First-principles data

Within AM05, hcp Re (remark: doubtful) is found to have an average electron speed at the Fermi level of 5.177 10⁵ m/s. β-AlCo (+2% strain applied along the [001] axis) was studied in DFT (LDA) (remark: doubtful), where its average electron speed at the Fermi level equals 2.952 10⁵ m/s.